compound & space group & system & functional & MLIP transition-state energy for N2 dissociation on MLIP-relaxed structures [eV] & adsorption energy of intact N2 from a machine-learned potential, with geometries optimized by the same potential [eV] & dissociative adsorption energy of N2 with fragments on neighboring sites, relaxed and evaluated with a machine-learned potential [eV] \\
\hline
hexagonal NaP4Rh3Tc3 & P-6m2, #187 & (10-10) face & PET-MAD & 1.83 & -0.85 & 1.15 \\
hexagonal CaP4Rh3Ru3 & P-6m2, #187 & (20-21) face & PET-MAD & 1.25 & -1.26 & -0.02 \\